Computed values

Hf$_3$InN in Pmmm
functional: WC
density of states within about 0.2 eV of the Fermi level: 0.654 states/eV per atom

GaPbS in R$\bar{3}$m
functional: optB88-vdW
density of states within about 0.2 eV of the Fermi level: 0.583 states/eV per atom

Pb$_2$CdSnTe$_4$ in P4mm
functional: DFT (LDA)
density of states within about 0.2 eV of the Fermi level: 0.141 states/eV per atom

Zr$_2$TiCu$_2$In$_3$ in Amm2
functional: optB86b-vdW
density of states within about 0.2 eV of the Fermi level: 0.780 states/eV per atom
spin polarisation near the Fermi level: -12.85 %
largest spin moment on one atom: 0.289 μB

VCr7 in I4/mmm
functional: r2SCAN+rVV10
density of states within about 0.2 eV of the Fermi level: 0.533 states/eV per atom

ordered Hf$_{0.5}$Zr$_{0.5}$N in P4/mmm
functional: vdW-DF3-opt1
density of states within about 0.2 eV of the Fermi level: 0.311 states/eV per atom
mean Fermi velocity: 10.01 10⁵ m/s
energy relative to the P63/mmc structure: 43.46 meV/atom

MgSnTe$_2$ in R$\bar{3}$m
functional: BEEF-vdW
density of states within about 0.2 eV of the Fermi level: 0.016 states/eV per atom

NiSi$_2$P$_3$ in Imm2, uniaxially strained by +2% along [100]
functional: DFT (PBEsol)
density of states within about 0.2 eV of the Fermi level: 0.262 states/eV per atom
energy relative to the unstrained cell: 2.810 meV/atom
uniaxial stress, positive in tension: 2.457 GPa

Ti2Cd in I4/mmm, on the lattice of Ti2Zn
functional: HISS
density of states within about 0.2 eV of the Fermi level: 0.399 states/eV per atom
mean Fermi velocity: 5.004 10⁵ m/s

TaNi in P2$_1$/m
functional: DFT (r2SCAN)
density of states within about 0.2 eV of the Fermi level: 0.976 states/eV per atom
mean Fermi velocity: 3.190 10⁵ m/s
shear modulus (Hill average): 69.38 GPa
Young's modulus (Hill average): 188.6 GPa
Poisson's ratio (Hill average): 0.359
longitudinal speed of sound in a polycrystal: 4.729 km/s

NbRh$_5$ in Cmmm, -2.4% isotropic strain within the (001) plane
functional: HISS
density of states within about 0.2 eV of the Fermi level: 0.418 states/eV per atom
energy relative to the unstrained cell: 26.75 meV/atom
mean in-plane stress, positive in tension: -13.46 GPa

NiAs-type PtSn
functional: hybrid DFT (HSE06)
density of states within about 0.2 eV of the Fermi level: 0.306 states/eV per atom
mean Fermi velocity: 11.65 10⁵ m/s

Ti3IrRh2 in P4/mmm
functional: HISS
density of states within about 0.2 eV of the Fermi level: 0.287 states/eV per atom

SnTiSe$_2$Te$_2$ in P3m1
functional: DFT (LDA)
density of states within about 0.2 eV of the Fermi level: 0.446 states/eV per atom

ScCo2BSi in I4mm
functional: DFT (LDA)
density of states within about 0.2 eV of the Fermi level: 0.384 states/eV per atom

Ta$_2$V$_3$Cr in R$\bar{3}$m
functional: MS-PBEl
remark: doubtful: the average over energy may be far from the value at the Fermi level itself, and can even change the other way
density of states within about 0.2 eV of the Fermi level: 0.676 states/eV per atom

FeIn in Pm-3m
functional: hybrid DFT (HSE06)
density of states within about 0.2 eV of the Fermi level: 0.785 states/eV per atom
spin polarisation near the Fermi level: -65.24 %
largest spin moment on one atom: 3.002 μB

ReMoB2 in Amm2, on the lattice of ReCrB2
functional: HSEsol
density of states within about 0.2 eV of the Fermi level: 0.300 states/eV per atom
mean Fermi velocity: 8.636 10⁵ m/s

OsOBr$_2$ in Immm, keeping the OsOCl$_2$ lattice
functional: vdW-DF-cx
density of states within about 0.2 eV of the Fermi level: 0.250 states/eV per atom
mean Fermi velocity: 7.284 10⁵ m/s

NiGaP in F$\bar{4}$3m
functional: hybrid DFT (HSE06)
density of states within about 0.2 eV of the Fermi level: 0.226 states/eV per atom
mean Fermi velocity: 7.041 10⁵ m/s

Ag$_2$Te$_2$S in C2/m
functional: optB86b-vdW
density of states within about 0.2 eV of the Fermi level: 0.461 states/eV per atom

LaInO in P4/nmm
functional: r2SCAN+rVV10
remark: doubtful
density of states within about 0.2 eV of the Fermi level: 0.435 states/eV per atom

TiMo$_3$ in Fm$\bar{3}$m
functional: DFT (PBEsol)
density of states within about 0.2 eV of the Fermi level: 0.778 states/eV per atom
mean Fermi velocity: 5.736 10⁵ m/s

ZnPd$_2$Al$_4$ in Cmmm
functional: hybrid DFT (HSE06)
density of states within about 0.2 eV of the Fermi level: 0.172 states/eV per atom